First-principles data

WSi2 (I4/mmm), H trapped at a vacancy of W | r2SCAN+rVV10 on rescaled r2SCAN geometries (remark: not checked against measurements) | log₁₀(N_vac/N_host) for a trapped H fraction of 0.5 at T = 100 °C: -11.1 | log₁₀(N_vac/N_host) for a trapped H fraction of 0.5 at T = 400 °C: -6.4 | log₁₀(N_vac/N_host) for a trapped H fraction of 0.5 at T = 800 °C: -4.3